Simulation summary

Compound & Space group & Theory & Remark & Result \\
\hline
cubic CoCrTaTi & F-43m, no. 216 & DFT-r2SCAN & - & volume-normalized absorption cross section of a small nanosphere in water (400–700 nm) 9.3 μm²/μm³; volume-normalized absorption cross section of a small nanosphere in water (700–1350 nm) 3.6 μm²/μm³ \\
Ag2MnAlTe4 & I-4 & r2SCAN+rVV10 & - & plasma frequency 2.09 eV; v_F,rms 3.56 ×10⁵ m/s; figure of merit ρ_0λ 45.5 ×10⁻¹⁶ Ω m²; plasma frequency along the direction where it is lowest 2.09 eV; largest intraband plasma frequency 2.10 eV; ρ × λ (best axis) 43.9 ×10⁻¹⁶ Ω m² \\
trigonal potassium hexafluorostannate(IV) & P-3m1, no. 164 & DFT-r2SCAN & - & m_e* 0.71 m_e \\
KNa2CuH4 & I-4 & DFT-r2SCAN & - & m_e* (∥ ab) 0.80 m_e; electron effective mass along the c axis 0.85 m_e \\
orthorhombic AlPt₃Ti₂ & Cmmm, no. 65 & DFT-r2SCAN & metallic, and in good metals electrons carry most of the heat & Pugh's ratio B/G 3.26; longitudinal sound velocity 4.63 km/s; sound velocity v_T (shear mode) 2.16 km/s; average sound velocity 2.43 km/s; Θ_D 293 K; glass limit of κ_lat 0.82 W/m-K \\
Sc3CoRu2Sn3 & P-62m & DFT-r2SCAN & - & ⟨μ_spin(Co)⟩ including induced moments 1.02 Bohr magnetons \\
Y3Mg3PdAu2 & P-62m & DFT-r2SCAN & - & N(E_F) 0.81 per eV per atom \\
monoclinic CTi₃Zn & C2/m, no. 12 & DFT-r2SCAN & - & N(E_F) 0.52 per eV per atom \\
monoclinic RhSbSn & P2₁/c, no. 14 & DFT-r2SCAN & - & worst-axis ρ_0λ 27.4 ×10⁻¹⁶ Ω m² \\
orthorhombic bismuth metasilicate & Pnma, no. 62 & DFT-r2SCAN & - & electron effective mass along the c axis 1.1 m_e; effective electron mass in the a direction 1.2 m_e; electron effective mass along b 1.3 m_e \\
tetragonal HfNi₅Si & P4/mmm, no. 123 & DFT-r2SCAN & - & calculated band-gap energy (incl. SOC) 0.00 eV \\
orthorhombic La₅Pt₂Rh₂ & Cmce, no. 64 & DFT-r2SCAN & - & volume-normalized absorption cross section of a small nanosphere in water (400–700 nm) 16 μm²/μm³; volume-normalized absorption cross section of a small nanosphere in water (700–1350 nm) 4.8 μm²/μm³ \\